Calculated properties

amorphous SiO2 with a methylated surface, used as a model of SiOCH, having 2.8 Si-CH3 and 1.4 OH per square nanometer, reaction O-H* + SiH(NMe2)3 → O-SiH(NMe2)2* + HNMe2 (SiH(NMe2)3 = tris(dimethylamino)silane) at a full inhibitor layer of (dimethylamino)trimethylsilane (bound by SiMe3(NMe2) + H* → SiC3H9* + C2H7N; 0.7 per nm²), 1.45 nm² cell, gas at 10 Pa; transition-state theory on ωB97M-V//r2SCAN+rVV10 (remark: not checked against measurements; one patch of a glass that a learned potential made; the slab may have a lower form; with estimated vibrations); log k (base 10, k in s⁻¹) for the surface reaction from the adsorbed state at 250 °C -8.5
amorphous HfO2 with 6.7 OH/nm², reaction [C7H5O2]* + HfCl4 → Cl* + [C7H5O2]HfCl3* at a full inhibitor layer of benzoic acid (bound by PhCOOH + OH* → C7H5O2* + H2O; 5.0 per nm²), less one molecule per cell,, 1.19 nm² cell, gas at 10 Pa; transition-state theory on optB88-vdW//r2SCAN+rVV10 (remark: not checked against measurements; an unconfirmed saddle; one patch of a glass that a learned potential made; with estimated vibrations); log k (base 10, k in s⁻¹) for the surface reaction from the adsorbed state at 250 °C 7.0
clean (0001) facet of Ru, reaction Ru(acac)3 → Ru(acac)2* + acac* (Ru(acac)3 = tris(acetylacetonato)ruthenium) at a full inhibitor layer of butanethiol (bound by BuSH → C4H9S* + ½ H2; 5.7 per nm²), 1.57 nm² cell, gas at 10 Pa; transition-state theory on optB88-vdW//r2SCAN+rVV10 (remark: not checked against measurements; a surface atom is drawn up, over an unknown barrier; from a constrained structure, not a true saddle; with estimated vibrations); log k (base 10, k in s⁻¹) for the surface reaction from the adsorbed state at 250 °C -54.2
bare Cu(111), reaction HfCp2Me2 → HfC11H13* + CH3* (HfCp2Me2 = bis(cyclopentadienyl)dimethylhafnium) at a full inhibitor layer of aniline (bound by aniline → C6H6N* + ½ H2; 5.4 per nm²), 1.48 nm² cell, gas at 10 Pa; transition-state theory on optB88-vdW//r2SCAN+rVV10 (remark: not checked against measurements; a surface atom is drawn up, over an unknown barrier; from a constrained structure, not a true saddle; the top may be a constrained point on the way into the layer; with estimated vibrations); log k (base 10, k in s⁻¹) for the surface reaction from the adsorbed state at 250 °C -27.2
bare TiN(100) surface, reaction [C5H4N]* + Mo(CO)6 → [C5H4N]Mo(CO)5* + CO at a full inhibitor layer of pyridine (bound by pyridine → C5H4N* + ½ H2; 4.5 per nm²), 1.78 nm² cell, gas at 10 Pa; transition-state theory on rev-vdW-DF2//r2SCAN+rVV10 (remark: not checked against measurements; from a constrained structure, not a true saddle; its electronic state is in doubt; with estimated vibrations); log k (base 10, k in s⁻¹) for the surface reaction from the adsorbed state at 250 °C -42.8
clean (110) facet of W, reaction Hf(NMe2)4 → C8H23HfN4* + H* (by C-H scission; Hf(NMe2)4 = tetrakis(dimethylamido)hafnium) at a full inhibitor layer of octylphosphonic acid (bound by OctPO3H2 → PC8H18O3* + ½ H2; 5.4 per nm²), 1.48 nm² cell, gas at 10 Pa; transition-state theory on rev-vdW-DF2//r2SCAN+rVV10 (remark: not checked against measurements; a surface atom is drawn up, over an unknown barrier; from a constrained structure, not a true saddle; its electronic state is in doubt; with estimated vibrations); log k (base 10, k in s⁻¹) for the surface reaction from the adsorbed state at 250 °C -120.3
clean (110) facet of Mo, reaction MoF6 → MoF4* + F* + F* at a full inhibitor layer of ethanol (bound by EtOH → C2H5O* + ½ H2; 5.9 per nm²), less one molecule per cell,, 1.54 nm² cell, gas at 10 Pa; transition-state theory on rev-vdW-DF2//r2SCAN+rVV10 (remark: not checked against measurements; the inhibitors move aside, over an unknown barrier; the reference layer relaxed to a lower form; with estimated vibrations); log k (base 10, k in s⁻¹) for the surface reaction from the adsorbed state at 400 °C 7.7
amorphous Al2O3 with 7.2 OH per nm², reaction MoF6 → MoF5* + F* at a full inhibitor layer of butylphosphonic acid (bound by BuPO3H2 + OH* → PC4H10O3* + H2O; 5.4 per nm²), less one molecule per cell,, 1.11 nm² cell, gas at 10 Pa; transition-state theory on HSE06-D3(BJ)//r2SCAN+rVV10 (remark: not checked against measurements; a higher saddle may lie on the way; an unconfirmed saddle; one patch of a glass that a learned potential made; the reference layer relaxed to a lower form; the slab has a lower form; with estimated vibrations); log k (base 10, k in s⁻¹) for the surface reaction from the adsorbed state at 400 °C 0.8
La2O3(0001) (hexagonal, hydroxylated, 10.0 OH/nm²), reaction Ru(tmm)(CO)3 → Ru(tmm)(CO)2* + CO (Ru(tmm)(CO)3 = tricarbonyl(trimethylenemethane)ruthenium) at a full inhibitor layer of aniline (bound by aniline + OH* → C6H6N* + H2O; 3.3 per nm²), less one molecule per cell,, 1.20 nm² cell, gas at 10 Pa; transition-state theory on ωB97M-V//r2SCAN+rVV10 (remark: not checked against measurements; the slab has a lower form; the surface has many forms, and lower ones may exist; with estimated vibrations); log k (base 10, k in s⁻¹) for the surface reaction from the adsorbed state at 250 °C -4.1
a-Si3N4 with 4.3 NH2/nm² and 4.3 NH/nm², reaction N-H* + Ru(EtCp)2 → N-Ru(EtCp)* + EtCpH (Ru(EtCp)2 = bis(ethylcyclopentadienyl)ruthenium) at a full inhibitor layer of 1,2-ethanedithiol (bound by ethanedithiol + NH2* → C2H5S2* + NH3; 3.4 per nm²), 1.16 nm² cell, gas at 10 Pa; transition-state theory on ωB97M-V//r2SCAN+rVV10 (remark: not checked against measurements; an unconfirmed saddle; crowded by its periodic images; its edge-sharing tetrahedra may be unusually reactive; one patch of a glass that a learned potential made; the reference layer relaxed to a lower form; the slab has a lower form; with estimated vibrations); log k (base 10, k in s⁻¹) for the surface reaction from the adsorbed state at 250 °C -24.1